Relaxed structures from a DFT study of these cases:
- rutile TiO2 with 1 Gd for Ti and 1 F for O in 16 formula units; lowest arrangement found, stress-free
- anatase TiO2 with 1 Gd for Ti and 1 F for O in 16 formula units; lowest arrangement found, stress-free
- α-PbO2-type TiO2 with 1 Gd for Ti and 1 F for O in 16 formula units; lowest arrangement found, stress-free

They can include metastable forms, forms that only their symmetry keeps from distorting, and reference structures, such as a clean host or a free molecule. Many lattices were held, and may come from another functional. Learned potentials proposed many of the starting structures, and made any amorphous part.

A crystal, started in the rutile structure (GdTi15O31F), loosely relaxed in PBEsol with the lattice free:
{"group": "Fmm2", "cell": {"a": 11.963, "b": 12.941, "c": 13.274}, "sites": [["F", "4a", 0, 0, 0.9789], ["Gd", "4a", 0, 0, 0.6281], ["O", "4a", 0, 0, 0.2751], ["O", "4a", 0, 0, 0.4602], ["O", "4a", 0, 0, 0.7939], ["O", "8b", 0.25, 0.25, 0.0251], ["O", "8b", 0.25, 0.25, 0.2224], ["O", "8c", 0, 0.2411, 0.7198], ["O", "8c", 0, 0.2433, 0.5278], ["O", "8d", 0.2498, 0, 0.4687], ["O", "8d", 0.2498, 0, 0.7773], ["O", "16e", 0.12, 0.0987, 0.1239], ["O", "16e", 0.1241, 0.152, 0.8782], ["O", "16e", 0.1245, 0.1526, 0.3729], ["O", "16e", 0.1475, 0.1029, 0.6228], ["Ti", "4a", 0, 0, 0.1346], ["Ti", "8b", 0.25, 0.25, 0.3866], ["Ti", "8c", 0, 0.249, 0.8878], ["Ti", "8d", 0.1234, 0, 0.373], ["Ti", "8d", 0.1348, 0, 0.8668], ["Ti", "8d", 0.2426, 0, 0.1138], ["Ti", "16e", 0.1264, 0.2482, 0.6331]]}

A crystal, started in the rutile structure (GdTi15O31F), loosely relaxed in PBEsol with the lattice free:
{"group": "Cm", "cell": {"a": 11.962, "b": 12.938, "c": 8.919, "beta": 131.89}, "sites": [["F", "2a", 0.4024, 0.5, 0.3081], ["Gd", "2a", 0.0038, 0, 0.0121], ["O", "2a", 0.096, 0, 0.695], ["O", "2a", 0.097, 0.5, 0.6917], ["O", "2a", 0.1536, 0.5, 0.3054], ["O", "2a", 0.1704, 0, 0.3418], ["O", "2a", 0.3376, 0.5, 0.6758], ["O", "2a", 0.359, 0, 0.7104], ["O", "2a", 0.4051, 0, 0.3096], ["O", "4b", 0.099, 0.2423, 0.1975], ["O", "4b", 0.1225, 0.401, 0.0042], ["O", "4b", 0.1242, 0.3474, 0.4955], ["O", "4b", 0.1299, 0.1518, 0.5088], ["O", "4b", 0.1489, 0.1029, 0.0054], ["O", "4b", 0.1524, 0.2497, 0.8066], ["O", "4b", 0.3514, 0.2497, 0.2013], ["O", "4b", 0.3538, 0.3975, 0.0055], ["O", "4b", 0.3727, 0.3483, 0.4953], ["O", "4b", 0.3784, 0.1531, 0.5057], ["O", "4b", 0.3808, 0.0988, 0.0027], ["O", "4b", 0.4057, 0.2581, 0.8126], ["Ti", "2a", 0.0087, 0.5, 0.0173], ["Ti", "2a", 0.1184, 0.5, 0.4853], ["Ti", "2a", 0.1572, 0, 0.5414], ["Ti", "2a", 0.2283, 0.5, 0.9719], ["Ti", "2a", 0.253, 0, 0.9956], ["Ti", "2a", 0.3776, 0, 0.4974], ["Ti", "2a", 0.3783, 0.5, 0.5139], ["Ti", "4b", 0.1161, 0.2487, 0.9865], ["Ti", "4b", 0.2387, 0.2492, 0.4775], ["Ti", "4b", 0.3623, 0.2517, 0.9855], ["Ti", "4b", 0.4897, 0.2509, 0.4792]]}

A crystal, started in the rutile structure (GdTi15O31F), loosely relaxed in PBEsol with the lattice free:
{"group": "Cm", "cell": {"a": 11.961, "b": 12.937, "c": 8.931, "beta": 131.93}, "sites": [["F", "2a", 0.023, 0, 0.3009], ["Gd", "2a", 0.1241, 0, 0.0049], ["O", "2a", 0.024, 0.5, 0.3012], ["O", "2a", 0.216, 0.5, 0.683], ["O", "2a", 0.2162, 0, 0.6866], ["O", "2a", 0.2738, 0.5, 0.298], ["O", "2a", 0.2898, 0, 0.3338], ["O", "2a", 0.4573, 0.5, 0.6677], ["O", "2a", 0.4789, 0, 0.7035], ["O", "4b", 0.0015, 0.4011, 0.9967], ["O", "4b", 0.0249, 0.2431, 0.8026], ["O", "4b", 0.2168, 0.241, 0.1868], ["O", "4b", 0.2434, 0.4012, 0.998], ["O", "4b", 0.2454, 0.3474, 0.4918], ["O", "4b", 0.2528, 0.1519, 0.5059], ["O", "4b", 0.267, 0.1027, 0.9939], ["O", "4b", 0.2722, 0.25, 0.7979], ["O", "4b", 0.4698, 0.2497, 0.1923], ["O", "4b", 0.4723, 0.3973, 0.9947], ["O", "4b", 0.4956, 0.348, 0.4928], ["O", "4b", 0.4995, 0.1528, 0.5021], ["Ti", "2a", 0.1286, 0.5, 0.0082], ["Ti", "2a", 0.2374, 0.5, 0.4757], ["Ti", "2a", 0.2769, 0, 0.5327], ["Ti", "2a", 0.3476, 0.5, 0.9622], ["Ti", "2a", 0.3708, 0, 0.9833], ["Ti", "2a", 0.4972, 0.5, 0.5052], ["Ti", "2a", 0.4973, 0, 0.4882], ["Ti", "4b", 0.0046, 0.2484, 0.0139], ["Ti", "4b", 0.1346, 0.2492, 0.5208], ["Ti", "4b", 0.258, 0.2487, 0.0144], ["Ti", "4b", 0.3858, 0.25, 0.5232]]}

A crystal, started in the rutile structure (1 F, 1 Gd, 31 O and 15 Ti atoms), loosely relaxed in PBEsol with the lattice free:
48
Lattice="4.5887 4.5831 5.9697 4.5836 4.588 -5.9695 -4.6766 4.6759 -5.9735" pbc="T T T"
O 0.829 8.393 -10.481
O -1.459 7.866 -8.96
Ti 0.003 9.199 -8.887
O 1.366 10.67 -8.947
Ti 2.285 6.841 -7.45
O 0.873 8.333 -7.458
O 1.346 6.032 -6.016
O -1.462 7.866 -5.964
O 3.171 7.867 -6.021
Ti 0.022 9.247 -5.955
Ti 4.411 9.346 -6.025
O 1.367 10.671 -5.994
Ti 4.593 4.607 -5.894
Ti 2.329 6.886 -4.553
O 0.874 3.7 -4.494
O -0.968 5.547 -4.493
O 3.698 5.532 -4.481
Ti -2.241 6.862 -4.464
F 5.457 8.281 -4.459
O 0.834 8.404 -4.456
O 3.594 10.155 -4.467
O 1.282 5.964 -3.307
O 3.205 7.886 -3.185
Ti 0 4.578 -3
O -1.422 3.271 -2.949
Ti 4.392 9.31 -2.917
O 5.913 10.613 -2.946
O 0.935 3.848 -1.49
O 3.829 5.4 -1.494
O -0.842 5.641 -1.507
Gd 2.147 6.823 -1.494
Ti 6.82 7.009 -1.513
O 5.399 8.299 -1.504
O 0.723 8.51 -1.492
O 3.58 10.101 -1.482
Ti 2.255 2.393 -1.437
O 1.393 1.483 -0.003
O 7.754 7.82 -0.005
Ti 4.531 9.141 0.019
O 3.191 7.872 0.192
O 1.28 5.931 0.317
O 3.707 5.53 1.48
Ti 6.898 6.906 1.51
Ti 2.313 6.859 1.578
O 3.167 3.228 2.973
Ti 4.621 4.642 2.99
O 5.977 6.063 3.004
O 3.647 5.554 4.463

A crystal, started in the rutile structure (GdTi15O31F), relaxed in PBEsol with the lattice free:
{"group": "Cm", "cell": {"a": 12.94, "b": 11.973, "c": 9.242, "beta": 134.36}, "sites": [["F", "2a", 0.4735, 0, 0.7033], ["Gd", "2a", 0.1496, 0, 0.0032], ["O", "2a", 0.2622, 0, 0.8076], ["O", "2a", 0.2725, 0.5, 0.2981], ["O", "2a", 0.2784, 0.5, 0.8011], ["O", "2a", 0.2877, 0, 0.3335], ["O", "2a", 0.4497, 0, 0.1865], ["O", "2a", 0.4554, 0.5, 0.6702], ["O", "2a", 0.4713, 0.5, 0.1899], ["O", "4b", 0.0183, 0.1259, 0.49], ["O", "4b", 0.0216, 0.3811, 0.9947], ["O", "4b", 0.022, 0.3734, 0.4983], ["O", "4b", 0.0233, 0.1369, 0.9961], ["O", "4b", 0.2107, 0.3783, 0.4853], ["O", "4b", 0.2179, 0.3796, 0.9918], ["O", "4b", 0.2186, 0.1229, 0.5011], ["O", "4b", 0.2269, 0.1577, 0.9941], ["O", "4b", 0.2697, 0.2502, 0.3015], ["O", "4b", 0.2765, 0.252, 0.7973], ["O", "4b", 0.461, 0.2505, 0.685], ["O", "4b", 0.4729, 0.2516, 0.1928], ["Ti", "2a", 0.1006, 0.5, 0.4712], ["Ti", "2a", 0.105, 0, 0.472], ["Ti", "2a", 0.1386, 0.5, 0.0164], ["Ti", "4b", 0.1063, 0.2488, 0.473], ["Ti", "4b", 0.1103, 0.2564, 0.9788], ["Ti", "4b", 0.3583, 0.1348, 0.4806], ["Ti", "4b", 0.364, 0.3768, 0.4954], ["Ti", "4b", 0.365, 0.1288, 0.9774], ["Ti", "4b", 0.37, 0.3755, 0.9791]]}

A crystal, started in the rutile structure (GdTi15O31F), relaxed in r2SCAN+rVV10 with the lattice free:
{"group": "Cm", "cell": {"a": 12.929, "b": 12.014, "c": 9.225, "beta": 134.43}, "sites": [["F", "2a", 0.4733, 0, 0.703], ["Gd", "2a", 0.1487, 0, 0.0026], ["O", "2a", 0.2617, 0, 0.8063], ["O", "2a", 0.2718, 0.5, 0.2971], ["O", "2a", 0.2777, 0.5, 0.7998], ["O", "2a", 0.2872, 0, 0.3336], ["O", "2a", 0.4501, 0, 0.1863], ["O", "2a", 0.4544, 0.5, 0.6691], ["O", "2a", 0.4715, 0.5, 0.19], ["O", "4b", 0.0179, 0.1259, 0.4899], ["O", "4b", 0.0211, 0.381, 0.9937], ["O", "4b", 0.0217, 0.3736, 0.4985], ["O", "4b", 0.0225, 0.1372, 0.9955], ["O", "4b", 0.2103, 0.378, 0.4847], ["O", "4b", 0.2175, 0.3796, 0.9913], ["O", "4b", 0.2189, 0.1229, 0.5017], ["O", "4b", 0.2264, 0.1571, 0.9933], ["O", "4b", 0.2692, 0.25, 0.3005], ["O", "4b", 0.2758, 0.2519, 0.7962], ["O", "4b", 0.4609, 0.2506, 0.6849], ["O", "4b", 0.4729, 0.2516, 0.1929], ["Ti", "2a", 0.1033, 0.5, 0.4742], ["Ti", "2a", 0.1067, 0, 0.4741], ["Ti", "2a", 0.1381, 0.5, 0.0157], ["Ti", "4b", 0.1074, 0.2492, 0.4753], ["Ti", "4b", 0.1114, 0.2563, 0.9801], ["Ti", "4b", 0.3586, 0.1345, 0.4808], ["Ti", "4b", 0.3648, 0.3766, 0.4952], ["Ti", "4b", 0.3658, 0.1286, 0.9786], ["Ti", "4b", 0.3702, 0.3752, 0.9799]]}

A crystal, started in the rutile structure (GdTi15O31F), relaxed in LDA with the lattice free:
{"group": "Cm", "cell": {"a": 12.829, "b": 11.889, "c": 9.141, "beta": 134.54}, "sites": [["F", "2a", 0.4726, 0, 0.7015], ["Gd", "2a", 0.1539, 0, 0.0027], ["O", "2a", 0.259, 0, 0.8043], ["O", "2a", 0.2721, 0.5, 0.2972], ["O", "2a", 0.2753, 0.5, 0.7966], ["O", "2a", 0.2853, 0, 0.3318], ["O", "2a", 0.4463, 0, 0.1839], ["O", "2a", 0.4542, 0.5, 0.6709], ["O", "2a", 0.4705, 0.5, 0.1895], ["O", "4b", 0.0172, 0.1265, 0.4903], ["O", "4b", 0.0204, 0.3731, 0.4979], ["O", "4b", 0.0209, 0.3818, 0.993], ["O", "4b", 0.0239, 0.1349, 0.9955], ["O", "4b", 0.2088, 0.3787, 0.4833], ["O", "4b", 0.2179, 0.3793, 0.9902], ["O", "4b", 0.2185, 0.1223, 0.5021], ["O", "4b", 0.2268, 0.1596, 0.9919], ["O", "4b", 0.2672, 0.2506, 0.2988], ["O", "4b", 0.2759, 0.2524, 0.7942], ["O", "4b", 0.4593, 0.2505, 0.6844], ["O", "4b", 0.4735, 0.252, 0.1921], ["Ti", "2a", 0.1061, 0.5, 0.4807], ["Ti", "2a", 0.1075, 0, 0.4776], ["Ti", "2a", 0.1387, 0.5, 0.0139], ["Ti", "4b", 0.1103, 0.2496, 0.4796], ["Ti", "4b", 0.1108, 0.2562, 0.9811], ["Ti", "4b", 0.358, 0.1345, 0.4803], ["Ti", "4b", 0.3653, 0.3767, 0.4952], ["Ti", "4b", 0.3677, 0.1283, 0.9816], ["Ti", "4b", 0.3722, 0.3753, 0.9823]]}

A crystal, started in the rutile structure (GdTi15O31F), relaxed in PBEsol with the lattice free:
{"group": "Cm", "cell": {"a": 12.925, "b": 11.973, "c": 9.238, "beta": 134.35}, "sites": [["F", "2a", 0.2861, 0, 0.8254], ["Gd", "2a", 0.1495, 0, 0.4928], ["O", "2a", 0.2668, 0, 0.3171], ["O", "2a", 0.2747, 0.5, 0.7982], ["O", "2a", 0.2848, 0.5, 0.3077], ["O", "2a", 0.4581, 0.5, 0.1696], ["O", "2a", 0.4607, 0, 0.6944], ["O", "2a", 0.4757, 0, 0.1978], ["O", "2a", 0.4787, 0.5, 0.6967], ["O", "4b", 0.0245, 0.1258, 0.9948], ["O", "4b", 0.0273, 0.3737, 0.0032], ["O", "4b", 0.0282, 0.38, 0.5007], ["O", "4b", 0.0314, 0.1355, 0.5045], ["O", "4b", 0.2175, 0.3776, 0.9928], ["O", "4b", 0.2273, 0.379, 0.5023], ["O", "4b", 0.2276, 0.1222, 0.0107], ["O", "4b", 0.2393, 0.1577, 0.5108], ["O", "4b", 0.2792, 0.2481, 0.8151], ["O", "4b", 0.2832, 0.252, 0.3054], ["O", "4b", 0.4727, 0.2533, 0.1988], ["O", "4b", 0.4822, 0.2523, 0.7008], ["Ti", "2a", 0.11, 0.5, 0.9786], ["Ti", "2a", 0.1122, 0, 0.9771], ["Ti", "2a", 0.1321, 0.5, 0.4935], ["Ti", "4b", 0.1152, 0.2493, 0.9801], ["Ti", "4b", 0.1353, 0.2541, 0.5235], ["Ti", "4b", 0.3665, 0.379, 0.9885], ["Ti", "4b", 0.3736, 0.1285, 0.4862], ["Ti", "4b", 0.3762, 0.3753, 0.4857], ["Ti", "4b", 0.3903, 0.1352, 0.034]]}

A crystal, started in the rutile structure (GdTi15O31F), relaxed in r2SCAN+rVV10 with the lattice free:
{"group": "Cm", "cell": {"a": 12.916, "b": 12.016, "c": 9.221, "beta": 134.42}, "sites": [["F", "2a", 0.2862, 0, 0.8268], ["Gd", "2a", 0.1493, 0, 0.4936], ["O", "2a", 0.267, 0, 0.3151], ["O", "2a", 0.2746, 0.5, 0.7979], ["O", "2a", 0.2842, 0.5, 0.3067], ["O", "2a", 0.4577, 0.5, 0.1693], ["O", "2a", 0.4603, 0, 0.6939], ["O", "2a", 0.476, 0, 0.1985], ["O", "2a", 0.4789, 0.5, 0.6969], ["O", "4b", 0.0245, 0.1258, 0.9951], ["O", "4b", 0.0268, 0.3739, 0.0027], ["O", "4b", 0.0283, 0.3798, 0.5007], ["O", "4b", 0.0311, 0.1358, 0.5048], ["O", "4b", 0.2172, 0.3775, 0.9923], ["O", "4b", 0.2271, 0.3788, 0.5022], ["O", "4b", 0.2275, 0.1224, 0.0102], ["O", "4b", 0.2387, 0.1571, 0.5095], ["O", "4b", 0.2791, 0.2483, 0.8145], ["O", "4b", 0.2826, 0.252, 0.3041], ["O", "4b", 0.4727, 0.253, 0.1991], ["O", "4b", 0.4819, 0.2522, 0.7007], ["Ti", "2a", 0.1118, 0.5, 0.9808], ["Ti", "2a", 0.1138, 0, 0.9794], ["Ti", "2a", 0.1326, 0.5, 0.4947], ["Ti", "4b", 0.1156, 0.2494, 0.982], ["Ti", "4b", 0.1351, 0.254, 0.522], ["Ti", "4b", 0.3667, 0.3788, 0.9886], ["Ti", "4b", 0.3741, 0.1285, 0.4869], ["Ti", "4b", 0.3767, 0.3752, 0.4866], ["Ti", "4b", 0.3902, 0.1349, 0.0338]]}

A crystal, started in the rutile structure (GdTi15O31F), relaxed in LDA with the lattice free:
{"group": "Cm", "cell": {"a": 12.821, "b": 11.89, "c": 9.138, "beta": 134.55}, "sites": [["F", "2a", 0.2093, 0.5, 0.1745], ["Gd", "2a", 0.4101, 0.5, 0.5056], ["O", "2a", 0.0158, 0, 0.308], ["O", "2a", 0.0285, 0.5, 0.8028], ["O", "2a", 0.0318, 0.5, 0.3035], ["O", "2a", 0.0373, 0, 0.8293], ["O", "2a", 0.2007, 0, 0.6867], ["O", "2a", 0.2273, 0, 0.2028], ["O", "2a", 0.2284, 0.5, 0.6964], ["O", "4b", 0.0226, 0.2462, 0.8002], ["O", "4b", 0.0331, 0.2526, 0.3001], ["O", "4b", 0.2137, 0.2525, 0.1857], ["O", "4b", 0.2305, 0.2523, 0.6978], ["O", "4b", 0.2739, 0.3734, 0.9977], ["O", "4b", 0.2784, 0.3665, 0.4962], ["O", "4b", 0.2785, 0.1195, 0.5002], ["O", "4b", 0.279, 0.1265, 0.0052], ["O", "4b", 0.4664, 0.1216, 0.9885], ["O", "4b", 0.4752, 0.3781, 0.0088], ["O", "4b", 0.4762, 0.1216, 0.4982], ["O", "4b", 0.4806, 0.3406, 0.4907], ["Ti", "2a", 0.3774, 0.5, 0.0133], ["Ti", "2a", 0.3817, 0, 0.017], ["Ti", "2a", 0.3899, 0, 0.5061], ["Ti", "4b", 0.1069, 0.365, 0.9677], ["Ti", "4b", 0.1283, 0.1213, 0.0114], ["Ti", "4b", 0.1365, 0.1283, 0.5104], ["Ti", "4b", 0.1399, 0.3753, 0.511], ["Ti", "4b", 0.3638, 0.2459, 0.4807], ["Ti", "4b", 0.3824, 0.2496, 0.014]]}

A crystal, started in the columbite structure (1 F, 1 Gd, 31 O and 15 Ti atoms), loosely relaxed in PBEsol with the lattice free:
48
Lattice="4.5885 5.5089 0.0439 4.6122 -5.5285 0.0325 -0.0826 -0.0102 -9.8597" pbc="T T T"
O 3.376 -3.318 -9.548
O 8.112 -0.661 -9.366
F 3.46 2.064 -9.361
O 3.393 -0.562 -9.225
Ti 4.581 -4.497 -8.624
Ti 2.229 -1.796 -8.602
Ti 6.908 -1.79 -8.461
Ti 4.681 0.814 -8.473
O 0.985 -0.643 -7.788
O 5.858 -3.468 -7.717
O 5.617 -0.69 -7.718
O 5.836 2.069 -7.743
O 3.311 -2.121 -6.97
O 8.11 0.639 -6.978
O 3.531 0.633 -6.893
O 3.34 3.368 -6.932
Ti 4.589 4.549 -6.15
Ti 6.853 1.737 -6.118
Ti 2.278 1.75 -6.115
Ti 4.503 -1.039 -6.037
O 5.82 -2.139 -5.286
O 0.999 0.639 -5.297
O 5.587 0.635 -5.339
O 5.769 3.37 -5.329
O 3.295 -3.466 -4.551
O 3.482 -0.704 -4.501
O 8.137 -0.65 -4.486
O 3.274 2.076 -4.497
Ti 4.491 -4.577 -3.695
Ti 2.143 -1.809 -3.707
Ti 6.899 -1.793 -3.687
Ti 4.551 0.943 -3.679
O 5.715 -0.596 -3.026
O 0.982 -0.632 -2.868
O 5.72 2.075 -2.834
O 5.744 -3.355 -2.737
O 3.115 -2.251 -2.219
O 3.504 0.677 -2.085
O 8.109 0.624 -1.998
O 3.313 3.425 -2.039
Ti 2.234 1.783 -1.333
Gd 4.631 -1.173 -1.167
Ti 6.863 1.795 -1.225
Ti 4.572 4.53 -1.169
O 1.046 0.641 -0.413
O 5.702 0.689 -0.258
O 5.841 3.436 -0.339
O 6.168 -2.323 -0.152

A crystal, started in the columbite structure (1 F, 1 Gd, 31 O and 15 Ti atoms), loosely relaxed in PBEsol with the lattice free:
48
Lattice="4.579 5.5016 0.0401 4.6329 -5.5462 0.0296 -0.0752 -0.0095 -9.8256" pbc="T T T"
O 3.325 -3.438 -9.413
O 3.521 -0.696 -9.423
O 8.124 -0.691 -9.337
O 3.346 2.098 -9.349
Ti 4.559 -4.55 -8.567
Ti 2.315 -1.784 -8.491
Ti 6.85 -1.812 -8.523
Ti 4.541 0.916 -8.54
O 0.998 -0.682 -7.836
O 5.788 2.085 -7.753
O 5.841 -3.455 -7.734
O 5.618 -0.705 -7.67
O 3.54 0.603 -6.955
O 3.322 -2.112 -6.947
O 8.112 0.628 -6.919
O 3.263 3.398 -6.946
Ti 2.317 1.76 -6.165
Ti 6.792 1.711 -6.133
Ti 4.545 4.509 -6.142
Ti 4.622 -1.071 -6.023
O 1.149 0.524 -5.533
O 5.59 0.545 -5.27
O 5.703 3.375 -5.28
O 5.757 -2.282 -5.133
O 3.085 -3.321 -4.636
O 8.12 -0.754 -4.516
O 3.534 -0.689 -4.459
O 3.328 2.03 -4.474
Gd 4.684 -4.396 -3.731
Ti 2.221 -1.828 -3.721
Ti 4.554 0.92 -3.638
Ti 6.973 -1.831 -3.548
O 1.087 -0.709 -2.763
O 5.688 -0.685 -2.798
O 5.839 2.034 -2.762
O 6.117 -3.304 -2.603
O 3.437 -2.23 -2.114
O 3.595 0.588 -1.997
O 3.457 3.457 -1.983
F 8.055 0.546 -1.852
Ti 4.638 -1.082 -1.222
Ti 2.396 1.761 -1.128
Ti 6.768 1.869 -1.085
Ti 4.673 4.5 -1.091
O 1.054 0.66 -0.403
O 5.912 -2.113 -0.301
O 5.677 0.612 -0.343
O 5.896 3.363 -0.317

A crystal, started in the columbite structure (1 F, 1 Gd, 31 O and 15 Ti atoms), loosely relaxed in PBEsol with the lattice free:
48
Lattice="4.596 5.5105 0.0271 4.613 -5.5246 0.0367 -0.0688 0.0086 -9.8491" pbc="T T T"
O 3.309 2.149 -9.453
O 8.118 -0.666 -9.428
O 3.339 -3.376 -9.349
O 3.557 -0.637 -9.32
Ti 6.987 -1.89 -8.655
Ti 4.573 -4.566 -8.561
Ti 2.271 -1.751 -8.576
Ti 4.52 1.041 -8.614
O 5.784 -3.383 -7.794
F 5.627 -0.678 -7.799
O 0.994 -0.652 -7.729
O 5.793 2.096 -7.74
O 3.503 0.677 -6.991
O 3.275 3.455 -7.023
O 3.26 -2.084 -6.939
O 8.118 0.634 -6.944
Ti 2.176 1.779 -6.205
Ti 6.873 1.757 -6.146
Ti 4.575 4.48 -6.084
Ti 4.459 -0.959 -6.037
O 5.681 0.545 -5.497
O 5.704 -2.099 -5.318
O 0.973 0.606 -5.337
O 5.726 3.302 -5.15
O 3.076 2.253 -4.698
O 3.305 -3.459 -4.487
O 3.473 -0.701 -4.527
O 8.115 -0.651 -4.464
Ti 4.546 -4.57 -3.685
Ti 6.823 -1.795 -3.713
Ti 2.309 -1.838 -3.556
Gd 4.58 1.169 -3.643
O 5.836 -3.459 -2.839
O 1.055 -0.65 -2.849
O 5.684 -0.699 -2.747
O 6.071 2.247 -2.584
O 3.413 3.312 -2.163
O 3.468 -2.099 -1.984
O 8.19 0.598 -1.981
O 3.453 0.564 -1.814
Ti 2.215 1.769 -1.277
Ti 4.646 -0.957 -1.153
Ti 4.628 4.467 -1.245
Ti 7.029 1.758 -1.083
O 5.912 -2.103 -0.351
O 1.038 0.646 -0.375
O 5.694 0.67 -0.299
O 5.887 3.454 -0.296

A crystal, started in the columbite structure (1 F, 1 Gd, 31 O and 15 Ti atoms), loosely relaxed in PBEsol with the lattice free:
48
Lattice="4.5955 5.5119 0.0468 4.6126 -5.526 0.0365 -0.09 -0.0093 -9.8515" pbc="T T T"
F 3.254 2.027 -9.479
O 3.229 -3.444 -9.422
O 3.497 -0.651 -9.422
O 8.033 -0.729 -9.408
Ti 4.522 -4.572 -8.619
Ti 2.258 -1.785 -8.636
Ti 6.69 -1.763 -8.613
Ti 4.643 0.909 -8.461
O 1.069 -0.57 -8.003
O 5.678 -3.425 -7.794
O 5.559 -0.591 -7.717
O 5.711 2.176 -7.617
O 3.06 3.23 -7.216
O 8.048 0.679 -6.987
O 3.287 -2.071 -6.949
O 3.475 0.626 -6.944
Ti 2.194 1.787 -6.195
Gd 4.543 4.331 -6.142
Ti 4.491 -0.988 -6.026
Ti 6.927 1.777 -6.011
O 5.824 -2.081 -5.283
O 5.615 0.637 -5.261
O 1.039 0.689 -5.267
O 6.038 3.251 -5.069
O 3.383 2.2 -4.622
O 3.437 -3.434 -4.478
O 3.54 -0.62 -4.45
O 8.029 -0.579 -4.275
Ti 4.553 -4.624 -3.662
Ti 4.589 1.049 -3.677
Ti 2.311 -1.806 -3.58
Ti 6.837 -1.787 -3.627
O 5.86 -3.447 -2.846
O 1.034 -0.688 -2.835
O 5.618 -0.648 -2.801
O 5.858 2.065 -2.752
O 3.546 0.652 -2.058
O 3.377 -2.136 -1.975
O 3.317 3.382 -2.037
O 8.155 0.641 -1.932
Ti 2.2 1.764 -1.356
Ti 4.589 -0.951 -1.198
Ti 4.573 4.493 -1.174
Ti 6.925 1.76 -1.136
O 1.02 0.664 -0.47
O 5.836 -2.149 -0.4
O 5.641 0.652 -0.283
O 5.834 3.398 -0.336

A crystal, started in the columbite structure (1 F, 1 Gd, 31 O and 15 Ti atoms), loosely relaxed in PBEsol with the lattice free:
48
Lattice="4.5918 5.5088 -0.0283 4.6112 -5.5248 -0.0208 0.0531 0.0068 -9.8524" pbc="T T T"
O 3.406 -3.412 -9.47
O 3.652 -0.704 -9.517
O 8.264 -0.682 -9.474
O 3.442 2.061 -9.485
Ti 4.807 0.991 -8.766
Ti 6.973 -1.818 -8.679
Ti 4.617 -4.542 -8.617
Ti 2.39 -1.723 -8.587
O 5.819 -3.329 -7.999
O 5.819 -0.662 -7.846
O 5.94 2.127 -7.827
O 1.187 -0.564 -7.666
O 3.802 0.49 -7.234
O 3.417 3.452 -7.055
O 3.428 -2.117 -6.988
O 8.203 0.673 -7.011
Ti 4.607 -0.846 -6.295
Gd 2.345 1.595 -6.164
Ti 6.947 1.782 -6.164
Ti 4.579 4.531 -6.116
O 5.681 0.661 -5.361
O 5.877 3.387 -5.352
F 5.84 -2.085 -5.294
O 0.839 0.504 -5.13
O 3.507 -0.567 -4.676
O 3.367 -3.387 -4.519
O 8.061 -0.714 -4.531
O 3.468 2.177 -4.333
Ti 2.3 -1.747 -3.723
Ti 4.655 0.96 -3.677
Ti 4.568 -4.544 -3.632
Ti 7.026 -1.828 -3.526
O 5.893 -3.448 -2.872
O 5.64 -0.698 -2.907
O 5.9 2.102 -2.883
O 1.061 -0.695 -2.809
O 3.371 -2.124 -2.115
O 3.577 0.626 -2.075
O 8.144 0.605 -2.048
O 3.385 3.408 -1.979
Ti 4.642 -1.023 -1.272
Ti 6.964 1.808 -1.283
Ti 2.33 1.72 -1.208
Ti 4.677 4.55 -1.167
O 5.907 -2.127 -0.489
O 5.711 0.611 -0.493
O 1.07 0.625 -0.383
O 5.884 3.396 -0.372

A crystal, started in the columbite structure (1 F, 1 Gd, 31 O and 15 Ti atoms), relaxed in PBEsol with the lattice free:
48
Lattice="4.6062 5.5218 0.0302 4.5826 -5.5023 0.0463 -0.0827 0.0145 -9.8526" pbc="T T T"
O 3.465 -0.613 -9.454
O 3.211 2.103 -9.467
O 3.216 -3.409 -9.416
O 8.016 -0.667 -9.404
Ti 6.63 -1.735 -8.786
Ti 4.52 -4.523 -8.6
Ti 2.25 -1.768 -8.626
Ti 4.471 1.053 -8.561
O 1.065 -0.546 -7.984
O 5.687 -3.375 -7.755
O 5.538 -0.607 -7.787
O 5.679 2.229 -7.632
F 3.096 3.285 -7.216
O 3.27 -2.05 -6.968
O 3.466 0.685 -6.969
O 8.051 0.713 -6.993
Ti 4.539 -0.956 -6.13
Ti 2.125 1.745 -6.126
Ti 6.894 1.818 -6.083
Gd 4.566 4.377 -6.118
O 5.836 -2.074 -5.332
O 5.621 0.645 -5.31
O 1.059 0.646 -5.239
O 6.036 3.259 -5.084
O 3.388 2.207 -4.654
O 3.425 -3.43 -4.485
O 3.55 -0.617 -4.506
O 8.01 -0.555 -4.256
Ti 4.628 1.044 -3.727
Ti 4.513 -4.553 -3.558
Ti 2.351 -1.775 -3.616
Ti 6.845 -1.781 -3.613
O 5.849 -3.422 -2.823
O 1.036 -0.695 -2.83
O 5.593 -0.63 -2.838
O 5.851 2.064 -2.779
O 3.537 0.651 -2.098
O 3.332 3.393 -2.055
O 3.357 -2.126 -1.996
O 8.135 0.663 -1.922
Ti 4.506 -0.882 -1.259
Ti 2.264 1.748 -1.269
Ti 4.587 4.502 -1.201
Ti 6.86 1.783 -1.124
O 1.017 0.652 -0.46
O 5.771 -2.111 -0.444
O 5.842 3.401 -0.358
O 5.62 0.66 -0.323
